Ce₂VZnAs₂O₂ (P4̄m2, tetragonal); r2SCAN; magnetic moment: 0.62 μB/atom
Fe₂Pd₆Ga (C2/m, monoclinic); r2SCAN; magnetic moment: 0.84 μB/atom
K₂InMoF₆ (Pmmn, orthorhombic); r2SCAN+U; magnetic moment: 0.30 μB/atom
CrFe₃Ir₄ (I4/mmm, tetragonal); r2SCAN; magnetic moment: 0.15 μB/atom
LaYGaSn (Amm2, orthorhombic); r2SCAN; magnetic moment: 0.00 μB/atom
K₂OsO₄ (C2/m, monoclinic); r2SCAN; magnetic moment: 0.00 μB/atom
ZnCrP2O7 (P21/c); r2SCAN+U; magnetic moment: 0.00 μB/atom
Sc5AuSb2 (Pbam); r2SCAN; magnetic moment: 0.19 μB/atom
V₄Ru₃Pt₂ (C2/m, monoclinic); r2SCAN; magnetic moment: 0.24 μB/atom
V₂CrRu₃ (Cmmm, orthorhombic); r2SCAN; magnetic moment: 0.61 μB/atom
Fr₅Sb₂Br₁₂ (C2/m, monoclinic); r2SCAN+rVV10; magnetic moment: 0.05 μB/atom
FeV2O6 (C2/m); r2SCAN+U; magnetic moment: 0.00 μB/atom
Na₃La₂NpTe₆ (C2/m, monoclinic); r2SCAN+rVV10; magnetic moment: 0.00 μB/atom
SrCuAs2O7 (P21/c); r2SCAN; magnetic moment: 0.00 μB/atom
ZrTi₅Zn₆ (Immm, orthorhombic); r2SCAN; magnetic moment: 0.00 μB/atom
Ca₄CuZn (P4/mmm, tetragonal); r2SCAN; magnetic moment: 0.03 μB/atom